With r2SCAN+rVV10, we obtain for the Bi3 Sb1 Se3 (0 0 1) surface (P2₁/m) (SbSe termination above 2 Bi, from the bulk band edges) an ionization energy of 4.9 eV.
Calculations on the Ba1 Ca1 Cu1 O3 (0 0 1) surface (C2/m) (Ba termination above O, from the bulk band edges) with r²SCAN (remark: The ionisation energy lies outside the usual range, so it may be wrong) yield an ionization energy of 1.3 eV.
With r2SCAN+rVV10, we obtain for the Ba3 Gd1 In1 S6 (055̄4) surface (R3̄c) (S termination above S and S, from the bulk band edges) an ionization energy of 5.3 eV.
Calculations on the In1 S4 Sc1 Zn1 (1 1 0) surface (Imma) (a half layer of Zn termination above ScInS₄, from the bulk band edges) with HSE06 yield an ionization energy of 6.8 eV.
Calculations on the Al2 As1 Sb1 (1 0 1) surface (I4̄2d) (a half layer of Al termination above Sb, from the bulk band edges) with r2SCAN+rVV10 yield an ionization energy of 5.1 eV.
Calculations on the Pb1 Te2 (1 1 0) surface (Pa3̄) (a half layer of Pb₂Te₂ termination above Te, from the bulk band edges) with HSE06 yield an ionization energy of 4.2 eV.
Calculations on the (110) surface of Ag2ZnAlF7 (Imma) (ending in half a plane of F over F and F, from the bulk band edges) with HSE06 yield an ionization energy of 8.1 eV.
With HSE06, we obtain for the Cu1 K1 Nd2 S4 (1 0 0) surface (Cmcm) (Cu1 K1 Nd2 S4 termination above Cu1 K1 Nd2 S4, from the bulk band edges) (remark: 4f levels left out) an ionization energy of 5.0 eV.